Computed values

When Ca2AuO2Cl in R-3m (+2% biaxial strain in the (0001) plane, other dimensions held) is calculated with PBEsol, the energy relative to the unstrained cell is 6.289 meV/atom and the mean in-plane stress, positive in tension is 2.847 GPa.